{"compound": "encounter complex of Cu(acac)2 and CH₃CH(CH₃)OH prior to gas-phase protonolysis of an acac ligand, forming Cu(CH₃CH(CH₃)O)(acac) + Hacac", "system": "doublet; Hacac: acetylacetone (enol), acac: acetylacetonate", "method": "PW6B95-D3(BJ)//ωB97X-D3(BJ)", "remark": "not checked against measurements", "enthalpy at 298 K relative to the separated reactants [kJ/mol]": -35.5}
{"compound": "the reaction 67/5 CuAl(s) + Cu(P(CH3)3)Cp(g) → 8/5 Cu9Al4(s) + 3/2 Al4C3(s) + AlP(s) + 7/2 CH4(g)", "method": "rev-vdW-DF2", "remark": "this method missed its lab check, putting depositions too far uphill", "electronic reaction energy [eV]": -5.16, "reaction free energy with each gas at 1 bar (200 °C) [eV]": -6.55, "reaction free energy with each gas at 1 bar (300 °C) [eV]": -6.78, "reaction free energy with each gas at 1 bar (400 °C) [eV]": -7.01}
{"compound": "oxygen interstitial (O_i) in the vicinity of the monolayer WSe₂/a-HfO₂ interface", "system": "0.2 Å into the monolayer WSe2 from interface 1, bonded to 1 Hf + 1 Se at charge 0, bonded to 3 Hf at charge -2, Fermi level at the VBM of monolayer WSe2, against O2 molecules", "method": "HSE06+D3(BJ)", "remark": "one site in one model; the defect moves or rebonds away from this site; not converged with the cell's size; its depth differs with its charge; not checked against measurements", "formation energy (charge -2) [eV]": -1.00}
{"compound": "Al7BN8", "space_group": "Cm, No. 8", "system": "Bi at the Al position, ordered-alloy cell, site 4b, N coordination number 4, mean interatomic distance to these N atoms 1.88 Å", "method": "HSE06 hybrid DFT", "distance from the Bi atom to its nearest neighbour, N (charge +2) [Å]": 2.04, "displacement of the Bi atom from the lattice site (charge +2) [Å]": 0.03, "distance from the Bi atom to its nearest neighbour, N (charge +1) [Å]": 2.09, "displacement of the Bi atom from the lattice site (charge +1) [Å]": 0.13, "distance from the Bi atom to its nearest neighbour, N (charge 0) [Å]": 2.12, "displacement of the Bi atom from the lattice site (charge 0) [Å]": 0.18}